DFT results

near-interface N vacancy in Al₂O₃/Al₀.₂₅Ga₀.₇₅N(0001) (in Al₀.₂₅Ga₀.₇₅N, 6.1 Å from interface 2 (Al₀.₂₅Ga₀.₇₅N (0001̄), N face, against Al₂O₃), 1 Al + 3 Ga neighbours) was studied in r²SCAN (remark: one site in one model; shallow levels aren't counted), where its equilibrium charge state with EF = E_VBM of Al₀.₂₅Ga₀.₇₅N equals 3 e and its q(EF = E_CBM), Al₀.₂₅Ga₀.₇₅N equals 0.00 e. an N dangling bond (backed by three Ga) near the interface of SiO2 on the polar faces of Al0.25Ga0.75N (1.1 Å into the Al0.25Ga0.75N from interface 2, the N face, (000-1), of Al0.25Ga0.75N against SiO2) was studied in TASK (remark: one site in one model; shallow levels aren't counted; the defect moves or rebonds away from this site), where its equilibrium charge state with EF = E_VBM of Al₀.₂₅Ga₀.₇₅N equals 1 e and its q(EF = E_CBM), Al₀.₂₅Ga₀.₇₅N equals -1 e.